Calculated properties

Crystal & System & Theory & Remark & Result \\
\hline
Sb substituting for one Ru atom at a depth of 4.4 Å in Ru(10$\bar{1}$1) & - & r2SCAN+rVV10 on rescaled rev-vdW-DF2 geometries & the same calculation in rev-vdW-DF2 missed its lab check on pure metals & substitution energy of Sb for Ru (Sb referenced to gas-phase SbH$_3$ minus 3/2 H$_2$, Ru to solid Ru) -0.54 eV \\
Si-terminated C49-TiSi$_2$(021) with one Ti atom 1.0 Å below the surface replaced by Zn & a < c < b setting, Zn displaced off-site & rev-vdW-DF2 & this method missed its lab check on pure metals; the real surface would probably be partly covered by its own adatoms & E$_{sub}$ (Zn replacing Ti, solid Zn and Ti as references) 2.13 eV \\